First-principles data

Formula	Space group	Case	Theory	Average volume per atom [Å^3/atom]
L12 TiAl3	Pm-3m	+1% uniaxial strain along [110]	PET-OMAD-S (machine-learned potential)	15
ordered AlAs0.8Sb0.2	No. 82	-	PET-MAD-S 1.6 (machine-learned potential)	24